Simulation summary

α-germanium monotelluride, In_Ge defect
functional: r²SCAN+rVV10
Bader charge of the In atom (defect charge 0): 0.65 e
Bader charge of the In atom (defect charge -1): 0.52 e

zincblende aluminium phosphide (F-43m, no. 216), In_Al defect
functional: r2SCAN
Bader charge of the In atom (defect charge 0): 0.96 e

α-arsenic tritelluride, In_As defect, 4i Wyckoff site, 6 Te neighbours, mean distance 2.87 Å
functional: r²SCAN+rVV10
Bader charge of the In atom (defect charge 0): 0.89 e

2H-tungsten diselenide (P6_3/mmc, no. 194), In_W defect
functional: r²SCAN+rVV10
Bader charge of the In atom (defect charge 0): 1.18 e
Bader charge of the In atom (defect charge -2): 1.21 e

zinc-blende AlAs (F-43m), In on Al's site
functional: r2SCAN
Bader charge of the In atom (defect charge 0): 0.84 e

fluorinated bixbyite In2O3(111), F areal density 3.4 × 10¹⁴ cm⁻², top In atom (originally bonded to 3 O and 3 F) carrying 1 py (py = pyridine), 1.78 nm² supercell
functional: r²SCAN+rVV10
remark: a state may be metastable
Bader charge of the In atom: 1.99 e
total Bader charge of the ligands: 0.15 e
outward displacement of the In atom: 0.30 Å
length of the In atom's shortest bond to the surface: 2.14 Å
number of the In atom's remaining bonds to the surface: 6

α-silicon nitride (P31c, no. 159), In_Si defect, at the 6c position, 4 × N at ⟨d⟩ = 1.74 Å
functional: r2SCAN
Bader charge of the In atom (defect charge +1): 1.72 e
Bader charge of the In atom (defect charge -1): 1.72 e
Bader charge of the In atom (defect charge -3): 0.70 e

B-niobium(V) oxide (C2/c, no. 15), In_Nb defect
functional: r2SCAN
Bader charge of the In atom (defect charge 0): 2.06 e
Bader charge of the In atom (defect charge -2): 2.07 e